formula	system	theory	remark	transition-state interatomic distance of the H–H bond made in the reaction [Å]	R(Ge-O) in the transition-state geometry, new bond [Å]	d(O–H) at the TS (bond cleaved) [Å]	d(Ge–H) at the TS (bond cleaved) [Å]	ν_i(TS), lower bound [cm^-1]
amorphous SiO2 with 4.1×10¹⁴ OH/cm²	reaction O-H* + O-GeH3* → (O)2GeH2* + H2 (later ligand exchange; following O-H* + Ge2H6 → O-GeH3* + GeH4; the grafted Ge is bonded to one O of the surface; GeH3 = germyl), 1.45 nm² surface cell	r2SCAN+rVV10	one patch of a glass that a learned potential made	0.90	2.15	1.41	1.82	1011